{"formula": "m-hafnia", "case": "N atom occupying an O lattice site paired with a Li interstitial (N_O–Li_i), charge +1, spin 1/2, on the O site with 3 Hf at a mean 2.08 Å, about C1 symmetry, nucleus: O with 3 Hf at 2.03 to 2.16 Å, 2.86 Å from the atom with the most spin", "xc": "HSE06", "remark": "this charge is never the stable one", "oxygen-17 hyperfine interaction tensor eigenvalue closest to zero [MHz]": -3.98, "intermediate-magnitude principal value of the ¹⁷O hyperfine tensor [MHz]": -4.23, "oxygen-17 hyperfine interaction tensor eigenvalue farthest from zero [MHz]": -15.8, "core spin-polarisation contribution to A_iso(¹⁷O) [MHz]": 3.05}
{"formula": "monoclinic zirconium dioxide", "sg": "No. 14", "case": "Cr atom occupying a Zr lattice site (Cr_Zr), charge -1, spin 3/2, about C1 symmetry, nucleus: O with 1 Cr at 2.09 Å and 3 Zr at 2.15 to 2.26 Å, 2.09 Å from the atom with the most spin", "xc": "HSE06", "oxygen-17 hyperfine interaction tensor eigenvalue closest to zero [MHz]": 1.44, "intermediate-magnitude principal value of the ¹⁷O hyperfine tensor [MHz]": 1.57, "oxygen-17 hyperfine interaction tensor eigenvalue farthest from zero [MHz]": 3.90, "core spin-polarisation contribution to A_iso(¹⁷O) [MHz]": -0.32}
{"formula": "θ-aluminum oxide", "case": "Ga atom occupying an Al lattice site paired with a Mg atom occupying an Al lattice site (Ga_Al–Mg_Al), charge +1, spin 1, on the Al site with 4 O at a mean 1.77 Å and the Al site with 6 O at a mean 1.93 Å, about C1 symmetry, nucleus: O with 2 Al at 1.83 to 1.97 Å and 1 Mg at 2.12 Å, with the most spin", "xc": "HSE06", "oxygen-17 hyperfine interaction tensor eigenvalue closest to zero [MHz]": 35.4, "intermediate-magnitude principal value of the ¹⁷O hyperfine tensor [MHz]": 36.0, "oxygen-17 hyperfine interaction tensor eigenvalue farthest from zero [MHz]": -147, "core spin-polarisation contribution to A_iso(¹⁷O) [MHz]": 51.0}